Crystal, Case, Method, Remark, Isotropic ¹⁷⁷Hf hyperfine coupling a [MHz], Axial ¹⁷⁷Hf hyperfine coupling b (A∥ = a + 2b) [MHz]
monoclinic hafnium oxide, "(Sn_Hf + Zr_Hf) complex, charge -1, spin 1/2, about C1 symmetry, nucleus: Hf with 7 O at 2.06 to 2.23 Å, 4.0 Å from the atom with the most spin", PBEsol on HSE06 geometries, this charge is never the stable one; the isotropic part lacks core polarization, 7.87, 0.83